Sc2V4Zn3N3 (space group C2/c) was studied in DFT (r2SCAN), where its average Bader volume per Sc atom equals 10.5 Å³, its average Bader volume per V atom equals 10.2 Å³, its average Bader volume per Zn atom equals 18.6 Å³ and its average Bader volume per N atom equals 10.7 Å³.
Within DFT (r2SCAN), La₂RhGa₃ (space group Fmmm) is found to have an average Bader volume per La atom of 23.2 Å³, an average Bader volume per Rh atom of 25.6 Å³ and an average Bader volume per Ga atom of 22.6 Å³.
Within DFT (r2SCAN), Hf₄PtZn₃ (space group Pmm2) is found to have an average Bader volume per Hf atom of 16.0 Å³, an average Bader volume per Pt atom of 24.7 Å³ and an average Bader volume per Zn atom of 19.0 Å³.
Pd₅ZnIn₄ (space group P4/mmm) was studied in DFT (r2SCAN), where its average Bader volume per Pd atom equals 18.2 Å³, its average Bader volume per Zn atom equals 12.0 Å³ and its average Bader volume per In atom equals 16.1 Å³.
Mg₃Au₈ (space group C2/m) was studied in DFT (r2SCAN), where its average Bader volume per Mg atom equals 5.6 Å³ and its average Bader volume per Au atom equals 21.7 Å³.
Co₅Pt₇ (space group Cm) was studied in DFT (r2SCAN), where its average Bader volume per Co atom equals 10.2 Å³ and its average Bader volume per Pt atom equals 16.3 Å³.
Na2PuTe3 (space group C2/m) was studied in r2SCAN+rVV10, where its average Bader volume per Na atom equals 10.2 Å³, its average Bader volume per Pu atom equals 22.0 Å³ and its average Bader volume per Te atom equals 49.3 Å³.
Within DFT (r2SCAN), V₆RhSn (space group Pm-3) is found to have an average Bader volume per V atom of 11.9 Å³, an average Bader volume per Rh atom of 20.9 Å³ and an average Bader volume per Sn atom of 21.6 Å³.